Formula  Symmetry  System  Functional  Remark  Result
Hf4TaMo3Ge4  Pm  -  DFT-PBEsol  -  mean density of states in a window of roughly ±0.4 eV centred on E$_F$ 0.366 states/eV per atom; mixing enthalpy with respect to Pnma HfMoGe and Pnma HfTaGe -21.97 meV/atom
Cd8O2SeS5  Pm  -  DFT-HSE06  -  mixing enthalpy with respect to Pmn21 Cd$_4$OS$_3$ and Pmn21 Cd$_4$OSe$_3$ 0.277 meV/atom
intermetallic YTi$_2$Co$_2$  I4/mmm  (100) slab, 16.4 Å film  HISS  doubtful: it includes the strain energy of another functional's geometry  surface energy σ 1.84 J/m^2
intermetallic Pd$_3$Au$_3$Cu$_2$  Immm  (100) slab, 3.9 Å film  HSE12  -  computed band gap 0.00 eV
YRhGe  Pnma  neutral Ge vacancy, 24-atom cell  DFT-r2SCAN  -  mean outward relaxation of the nearest neighbours around the defect 0.181 Å; max. displacement of host atoms 0.252 Å
Sr$_2$Ni$_2$As$_2$N  C2/m  (010) slab, 5.9 Å film  DFT-HSE06  -  work function 3.82 eV
Li$_3$AgCu$_2$P$_2$S$_8$  C2  -  DFT-r2SCAN  -  heat of formation -0.73 eV per atom
intermetallic Ru$_4$Ir  R-3m  (10-11) slab, 6.9 Å film  BEEF-vdW  doubtful: it includes the strain energy of another functional's geometry  surface energy σ 2.96 J/m^2
ScMnGe  P4/nmm  (001) surface, 13.4 Å film  DFT (LDA)  -  mean density of states in a window of roughly ±0.2 eV centred on E$_F$ 0.578 states/eV per atom; spin polarization near the Fermi level -32.90 %; largest on-site spin moment 2.306 Bohr magnetons
rhombohedral double perovskite Ba$_2$BiTaO$_6$  -  tungsten-for-barium substitution (W$_{\mathrm{Ba}}$), 1 in 6  HLE17  -  total magnetization of the cell 2.007 Bohr magnetons; largest on-site spin moment 1.717 Bohr magnetons
Ti5Rh3  P63/mcm  neutral Ti vacancy (8-fold site), 32-atom cell  optPBE-vdW  -  mean density of states in a window of roughly ±0.4 eV centred on E$_F$ 1.231 states/eV per atom
orthorhombic copper germanate  Pmma  magnesium-for-germanium substitution (Mg$_{\mathrm{Ge}}$), 1 in 6  r²SCAN+rVV10  not the ground state  cell length a 8.117 Å; length of lattice vector b 2.936 Å; cell length c 4.787 Å; mean distance between the dopant and its 4 nearest neighbours 1.934 Å; relative variation of the volume per atom -2.053 %